r2SCAN+rVV10 run on Tl3BO3 [P63/m, #176] finished: K_0 = 29 GPa
r2SCAN+rVV10 run on tetragonal BaO2 [I4/mmm] finished: calculated direct band gap = 2.63 eV
DFT (r2SCAN) run on TaGa2 [Cmcm], (021) surface finished: work function = 4.3 eV
DFT (r2SCAN) run on NdRu2B2 [Fddd, #70] finished: density ρ = 8.26 g/cm^3, formation energy ΔE_cp relative to the most competing phases = -61 meV per atom, density of states at the Fermi energy = 0.38 per eV per atom
harmonic phonons (r2SCAN+U, with PBEsol's Born charges) run on Gd3CuO6 [P-1, #2] finished: lowest q = 0 optical phonon wavenumber at the r2SCAN+U level (negative for an unstable mode) = 73 cm⁻¹, max. phonon frequency at q = 0 (r2SCAN+U, without NAC) = 629 cm⁻¹, minimum phonon frequency over cell-doubling q-points calculated with r2SCAN+U (negative values indicate imaginary modes) = -34 cm⁻¹, lowest phonon frequency ω_min in r2SCAN+U (negative if imaginary, otherwise set to 0) = -34 cm⁻¹, highest r2SCAN+U phonon frequency = 648 cm⁻¹
DFT (r2SCAN) run on Hf6FeGa2 [P-62m] finished: largest atomic magnetic moment = 1.26 Bohr magnetons, magnetization = 0.00 T, absolute value of the spin polarization at E_F = 0.00 %, min(E_non-FM) − E_FM = -13 meV per magnetic atom
DFT (PBEsol) run on ZrTaC2 [R-3m, #166] finished: logarithmic average phonon frequency ω_log with spin-orbit coupling = 32.7 meV, λ_L (clean limit, with SOC) = 40 nm, intrinsic coherence length ξ_0 (SOC included) = 256 nm, relative width of the superconducting gap distribution on the Fermi surface (SOC included) = 26 %, λ × mean-squared phonon energy with spin-orbit interaction = 1209 meV²
DFT (r2SCAN) run on Li2TiSiO5 [Pnma, #62] finished: atomic volume = 10 A^3/atom
DD-r2SCANH run on CoC6N6H3 [P-31m] finished: calculated E_g = 9.1 eV
DFT (r2SCAN) run on Ba2SnS3F2 [Pnma, #62] finished: density ρ = 4.56 g/cm^3, formation energy ΔE_cp relative to the most competing phases = -56 meV per atom, crystal binding energy relative to isolated atoms = 4.70 eV atom⁻¹
DD-RSH-CAM with spin-orbit coupling run on GaAlN2 [Pna21, #33] finished: calculated E_g = 5.0 eV
hybrid DFT (HSE06) run on Mg2ZnS3 [Cc] finished: calculated direct band gap = 4.12 eV
DFT (r2SCAN) run on Ag2CdSiS4 [Pc, #7] finished: K_0 = 60 GPa
DFT (r2SCAN) run on UNiZn [P-62m, #189] finished: largest atomic magnetic moment = 1.95 Bohr magnetons, magnetization = 0.00 T, absolute value of the spin polarization at E_F = 0.00 %, min(E_non-FM) − E_FM = -11 meV per magnetic atom
hybrid DFT (HSE06) run on LaHfSbO6 [P312, #149] finished: lattice thermal conductivity κ_a at 300 K (Boltzmann transport, HSE06 hybrid functional) = 7.03 W m⁻¹ K⁻¹, κ_lat along the b axis at 300 K from the phonon Boltzmann equation in HSE06 = 7.03 W m⁻¹ K⁻¹, c-axis κ_l at T = 300 K obtained by solving the BTE at the HSE06 level = 4.78 W m⁻¹ K⁻¹, Λ_50 at 300 K (phonon BTE, HSE06) = 33.4 nm, HSE06-BTE average κ_lat at 300 K with no isotope scattering = 6.30 W m⁻¹ K⁻¹, proportion of heat-carrying phonon scattering due to 4-phonon interactions at 300 K (Peierls-Boltzmann equation, HSE06 hybrid functional) = 4.5 %
DFT (r2SCAN) run on Ti2VO5 [C2/c, #15] finished: formation energy per atom = -3.1 eV atom⁻¹
DFT (r2SCAN) run on Y5AsS4 [Immm, #71], (010) surface finished: work function = 2.4 eV
HSE06, on the structure from r2SCAN+U+rVV10, of the electrons alone, at long wavelengths run on Sr2CoO3 [Immm, #71] finished: birefringence Δn = 0.024, refr. index = 2.018
DFT (r2SCAN) run on LiSb4Te7 [P-3m1, #164] finished: rms Fermi velocity = 3.55 10⁵ m/s, a-axis plasma frequency = 2.01 eV, intraband plasma frequency for b-axis polarisation = 2.01 eV, c-axis plasma energy ħω_p = 1.38 eV, mean in-plane plasma energy ħω_p from r²SCAN = 2.01 eV
DFT (r2SCAN) run on Zr3Ni4Ge4 [Immm] finished: formation energy per atom = -0.8 eV atom⁻¹
Meep, on r2SCAN with the gap of G0W0@r2SCAN run on NaSrZrSbO6 [F-43m], gap: G0W0, wavelength: 193, period: 100, width: 30, height: 150 finished: WGP extinction ratio at 193 nm = 0.3 dB, wire-grid polarizer transmittance at 193 nm = 96 %
DFT (r2SCAN) run on AgZnGaS3 [Cm, #8] finished: r2SCAN-BTE phonon thermal conductivity at 300 K, maximised over all directions = 3.70 W m⁻¹ K⁻¹
r2SCAN+rVV10 with independent particles and HSE06's gap, at 800 nm run on Ga2Se5 [I4/m], gap: HSE06, wavelength: 800, thickness: 500 finished: refractive index at 800 nm (for photon energies below the direct gap) = 3.419, Δn at 800 nm (for hν < direct E_g) = 0.907
Meep, on r2SCAN run on Ru7Ge [Cmmm] finished: WGP extinction ratio at 248 nm = 26.7 dB, wire-grid polarizer transmittance at 248 nm = 59 %